1. Ca5Tc6O24 [C2, no. 5]: HSE06 volume per atom 13.7 Å³ per atom
2. (001) Ba2Sr2Cu2MgScO5TeSeF surface [Pmma, no. 51]: HSE06, as a correction to r2SCAN+rVV10 ionization potential from the HSE06 hybrid functional 2.23 eV, depth of the HSE06 conduction band edge below the vacuum level at the most stable surface -0.58 eV
3. TiS2 [R-3m, no. 166]: HSE06+D3 E_form -1.43 eV per atom; vs lab value: TiS2 (P-3m1): formation enthalpy = -407.1 kJ/mol (298 K)
4. Y(O2)(OH)·3H2O [P21/m]: r2SCAN+rVV10 E_form -1.44 eV per atom
5. Cs4CoFe4AlGe6O24 [P-1]: r2SCAN+U E_form -1.87 eV per atom
6. La2Ti2Si2O11 [C2/m, no. 12], ion: Cu, by: interstitial, directions: 1: a search for hops corrected in HSE06 (with a learned potential, which alone relaxed some or all structures) HSE06 migration barrier of interstitial Cu along the lowest-energy path 3.11 eV
7. BaAc2GeSe2 [P-3m1, no. 164]: r2SCAN+rVV10 rigidity modulus 31 GPa, E-modulus 78 GPa
8. ZrIr [Cmcm], (111) surface: r2SCAN workfunction 4.17 eV